K2Hg3Ge2Te8 (C2)
functional: r2SCAN+rVV10
Ge 4p electron count per atom (filled states): 2.5
Te 5s electron count per atom (filled states): 1.8
centroid of the occupied Te 5s PDOS (E_VBM = 0): -10.82 eV
Te 5p electron count per atom (filled states): 4.6
centroid of the occupied Te 5p PDOS (E_VBM = 0): -2.13 eV

Ba2CaPt7Al2 (R-3m)
functional: r²SCAN
Ba 5p electron count per atom (filled states): 6.0
normalized first moment of the occupied Ba 5p projected density of states about E_F: -13.41 eV
Pt 5d electron count per atom (filled states): 9.2
normalized first moment of the occupied Pt 5d projected density of states about E_F: -3.24 eV
Al 3p electron count per atom (filled states): 2.3
normalized first moment of the occupied Al 3p projected density of states about E_F: -4.28 eV

Li3Ra2TaN4 (C2/c)
functional: r²SCAN
Ta 5d electron count per atom (filled states): 3.1
centroid of the occupied Ta 5d PDOS (E_VBM = 0): -2.33 eV
N 2p electron count per atom (filled states): 4.6
centroid of the occupied N 2p PDOS (E_VBM = 0): -1.42 eV

LiPt2CdGa2 (P-3m1)
functional: r²SCAN
Ga 4p electron count per atom (filled states): 2.4
normalized first moment of the occupied Ga 4p projected density of states about E_F: -3.80 eV

LaInS2 (R3m)
functional: r2SCAN+rVV10
S 3p electron count per atom (filled states): 4.7
centroid of the occupied S 3p PDOS (E_VBM = 0): -2.51 eV

C9H18Cl4N3O2P3 (P-1)
functional: r2SCAN+rVV10
C 2p electron count per atom (filled states): 3.1
centroid of the occupied C 2p PDOS (E_VBM = 0): -3.27 eV
H 1s electron count per atom (filled states): 0.8
centroid of the occupied H 1s PDOS (E_VBM = 0): -3.78 eV
P 3p electron count per atom (filled states): 1.5
centroid of the occupied P 3p PDOS (E_VBM = 0): -5.74 eV

K2LiGa3F12 (R-3m)
functional: r²SCAN
K 3p electron count per atom (filled states): 6.0
centroid of the occupied K 3p PDOS (E_VBM = 0): -10.14 eV
Ga 4s electron count per atom (filled states): 0.4
centroid of the occupied Ga 4s PDOS (E_VBM = 0): -5.22 eV
Ga 4p electron count per atom (filled states): 0.6
centroid of the occupied Ga 4p PDOS (E_VBM = 0): -3.18 eV

KBa2ReN4 (P21)
functional: r²SCAN
N 2p electron count per atom (filled states): 4.3
centroid of the occupied N 2p PDOS (E_VBM = 0): -1.71 eV